Calculated properties

4H-SiC [P6_3mc], Hg substitutional on Si, polytype 4H, defect charge -2, Si position with 4-fold C coordination at 1.89-1.90 Å | r2SCAN meta-GGA (remark: such values missed their lab check; the frozen core may make Si's shifts 10 to 20% too large) | initial-state ΔEB(Si 2p) w.r.t. perfect crystal (avg. of 8 atoms at r = 3.1 Å from defect center, lower-valued of 2 site types at this r) -0.97 eV | mean Si 2p BE shift vs. defect-free bulk in the initial-state approximation (3 atoms 3.1 Å from the defect centre, higher-valued of 2 groups at this distance) -0.93 eV